Computed values

| Formula | Space group | Method | Remark | Highest Γ-point phonon frequency [cm⁻¹] |
|---|---|---|---|---|
| BaMg2Au | R3m | DFT (PBEsol) | without LO-TO splitting | 276 |
| LaInZnTe3 | P2_1/m | r2SCAN meta-GGA | without LO-TO splitting | 179 |
| La2Ni2GeSi | P-6m2 | MACE-MPA-0 (machine-learned potential) | without LO-TO splitting | 256 |
| ScCoPdAl | F-43m | SevenNet-l3i5 (machine-learned potential) | without LO-TO splitting | 258 |
| AuAgIn4 | P4/mmm | DFT (PBEsol) | without LO-TO splitting | 151 |
| RuCoPbO6 | P312 | DFT (PBEsol) | without LO-TO splitting | 662 |
| In2AlPAs2 | I-4m2 | PET-OMAD-S (machine-learned potential) | without LO-TO splitting | 348 |
| Zr3TiSe8 | R-3m | rVV10 | without LO-TO splitting | 252 |
| Cd4HgSe5 | R3m | DFT (PBEsol) | without LO-TO splitting | 194 |
| ScCuSnSe2Te | Cmcm | DFT (PBEsol) | without LO-TO splitting | 238 |
| Ni2GaGe2 | Pmmn | DFT (PBEsol) | without LO-TO splitting | 250 |
| CaMg2Cu4 | I4/mcm | DFT (PBEsol) | without LO-TO splitting | 300 |
| CoCuInBi | Pmc2_1 | PET-OMat-S (machine-learned potential) | without LO-TO splitting | 201 |
| Sc2MnGe2 | P4/mbm | PET-OMat-S (machine-learned potential) | not the ground state; without LO-TO splitting | 288 |
| IrCo2Ag | R-3m | PET-OMat-S (machine-learned potential) | without LO-TO splitting | 266 |
| NbMoGe4 | C2/m | PET-MAD-S 1.6 (machine-learned potential) | without LO-TO splitting | 260 |